CuLi3I4 (#121) by r²SCAN+rVV10 => electrons per atom (filled shells, Cu 3d) 9.9, band centre from the valence band top (filled shells, Cu 3d) -0.64 eV, electrons per atom (filled shells, I 5p) 5.6, band centre from the valence band top (filled shells, I 5p) -2.55 eV